First-principles data

[r2SCAN] non-crystalline In–Ga–Zn oxide with [In]:[Ga]:[Zn] = 4:2:3, 16 Ga atoms, defect-free, quenched sample 6 (remark: such values missed their lab check; a learned potential made the glass): mean absolute ⁷¹Ga quadrupolar coupling constant C_Q over all sites = 15.9 MHz, average absolute ⁷¹Ga NQCC (C_Q) across the 10 sites bonded to 4 O atoms = 17.4 MHz, average absolute ⁷¹Ga NQCC (C_Q) across the 6 sites bonded to 5 O atoms = 13.3 MHz
[r2SCAN] amorphous InGaZnO4, 24 Ga atoms, defect-free, quenched sample 7 (remark: such values missed their lab check; a learned potential made the glass): mean absolute ⁷¹Ga quadrupolar coupling constant C_Q over all sites = 14.4 MHz, average absolute ⁷¹Ga NQCC (C_Q) across the 15 sites bonded to 4 O atoms = 13.6 MHz, average absolute ⁷¹Ga NQCC (C_Q) across the 8 sites bonded to 5 O atoms = 16.0 MHz
[HSE06 on r2SCAN geometries] non-crystalline In–Ga–Zn oxide with [In]:[Ga]:[Zn] = 1:1:2, 18 Ga atoms, defect-free, quenched sample 6 (remark: such values missed their lab check; a learned potential made the glass): mean absolute ⁷¹Ga quadrupolar coupling constant C_Q over all sites = 16.8 MHz, average absolute ⁷¹Ga NQCC (C_Q) across the 16 sites bonded to 4 O atoms = 17.4 MHz